DFT results

Compound	Functional	Remark	Energy of adsorption from the free atom (negative for stable adsorption) [eV]
Co monomer on Ta(110) with a quarter of the first-layer atoms replaced by Cu	r2SCAN+rVV10	this method missed its lab check on metal adatoms; the adatom is metastable, as it's lower once it enters or rearranges the surface; functionals disagree on its spin; the added element's arrangement is assumed	-4.460
a single Ni adatom on W(110) under 3% of biaxial tension	GGA-PBEsol	the same calculation in r2SCAN+rVV10 missed its lab check on metal adatoms	-5.489
individual Mg atom on the (111) surface of Ag	r2SCAN+rVV10	this method missed its lab check on metal adatoms	-1.534
adsorbed Ti monomer on Cu(110) stretched biaxially by 1.5%	RPBE	the same calculation in r2SCAN+rVV10 missed its lab check on metal adatoms; the adatom is metastable, as it's lower once it enters or rearranges the surface	-3.628
a single Ru adatom on monolayer WSe2 under 1.5% of biaxial tension	rev-vdW-DF2	the same calculation in r2SCAN+rVV10 missed its lab check on metal adatoms	-2.602
single Co atom adsorbed on a pseudomorphic Pd bilayer on Ru(0001)	r2SCAN+rVV10	this method missed its lab check on metal adatoms; the added element's arrangement is assumed	-3.640